First-principles data

Compound; Space group; Case; Method; Remark; Result
YHf11In16; Cmmm; -; r2SCAN meta-GGA; -; density of states within about 0.4 eV of the Fermi level 0.599 states/eV per atom
Cu2NiO3; Pmmn; (100) surface, 5.9 Å thick film; r2SCAN meta-GGA; not the ground state; "density of states within about 0.2 eV of the Fermi level 0.415 states/eV per atom; spin polarisation near the Fermi level 51.55 %; largest spin moment on one atom 1.614 μB"
LaNiSi2; R-3m; (11-20) surface, 3.9 Å thick film; HSE06 hybrid DFT; -; density of states within about 0.2 eV of the Fermi level 0.655 states/eV per atom
La3Cu2Zn7; C2/m; Pd-on-Cu substitution (PdCu), 1 in every 6 substituted; DFT (PBEsol); -; substitution energy -0.96 eV
HfZrSbAs; P63mc; neutral Sb vacancy, 32-atom cell; r2SCAN meta-GGA; -; "mean outward shift of the defect site's first shell of neighbours 0.048 Å; largest shift of a host atom 0.072 Å"
Y4Zr3O12; P-1; vanadium-on-Zr substitution (site 2 of 2), 1 in every 6 substituted; r2SCAN meta-GGA; -; substitution energy 4.01 eV
LaZnSi; P63/mmc; neutral interstitial C (C_i), 36 atoms/cell; r²SCAN+SOC; -; density of states within about 0.4 eV of the Fermi level 0.468 states/eV per atom
Nb4IrPd3Si4; Pm; Ga substituting for Si (site 4 of 4), 1 in 8; optB88-vdW; -; density of states within about 0.4 eV of the Fermi level 0.529 states/eV per atom
VMo; Pm-3m; (110) surface, 8.6 Å thick film; vdW-DF3-opt2; -; density of states within about 0.2 eV of the Fermi level 0.974 states/eV per atom
cubic CdO2; Pa-3; neutral Cd vacancy, 24-atom cell; DSH; doubtful; "net spin moment of the cell 0.250 μB; largest spin moment on one atom 0.065 μB"
Ti3MoRh2; P4/mmm; -; HSE06 hybrid DFT; -; density of states within about 0.2 eV of the Fermi level 0.456 states/eV per atom
Ag3CuAl2; -; (110)-oriented film, approximately 9 Å thick, indexed in the ordered unit cell, with Au on the outermost Ag sites; r2SCAN meta-GGA; doubtful; density of states within about 0.2 eV of the Fermi level 0.263 states/eV per atom
MgCdZnO3; P63mc; neutral native Zn interstitial (Zn_i), relative to the pure elements, supercell of 48 atoms; MACE-MPA-0+D3(BJ) (machine-learned potential); -; defect formation energy 1.66 eV
TiCu2Al4; R3m; Sc substituting for Ti, 1 in 4; r2SCAN meta-GGA; -; substitution energy 0.58 eV
ScSb3Se6; P1; neutral Se vacancy (VSe) (site 2 of 6), 30 atoms/cell; rVV10; -; computed gap between filled and empty levels 0.000 eV
ScPd2AgGa2; P-3m1; neutral Pd vacancy (VPd), 36 atoms/cell; DFT (PBEsol); -; density of states within about 0.4 eV of the Fermi level 0.465 states/eV per atom
ullmannite-type IrSbSe; P213; -; DFT (PBEsol); -; "computed widest gap near the Fermi level 1.092 eV; computed gap between filled and empty levels 1.092 eV"
Sc3Ru2Au; P4/mmm; (110) surface, 9.2 Å thick film; DFT (PBEsol); -; density of states within about 0.2 eV of the Fermi level 0.683 states/eV per atom
2H-NbS2; -; -; HSE06+D3(BJ); -; density of states within about 0.4 eV of the Fermi level 0.601 states/eV per atom
BaZn2GaP; I4mm; neutral Ga antisite on the Zn site (GaZn), relative to the pure elements, supercell of 25 atoms; r2SCAN meta-GGA; -; defect formation energy 0.20 eV
ThCr2Si2-type LaCo2Si2; -; neutral Si antisite on the Co site (SiCo), relative to the pure elements, supercell of 25 atoms; MACE-MPA-0 (machine-learned potential); -; defect formation energy 0.92 eV
NiCu3; P-6m2; (11-20) surface, 5.0 Å film; DFT-LDA; -; work function 4.48 eV
ScBiSb2Se6; Cm; 2D form, 1 layer thick; rVV10; -; energy of formation -0.55 eV per atom
Pb4SnSe5; C2/m; neutral Se-on-Pb antisite (site 1 of 2), 30-atom cell; HSE06 hybrid DFT; doubtful: the k-points may have missed a band edge, or a crossing of bands; computed gap between filled and empty levels 0.038 eV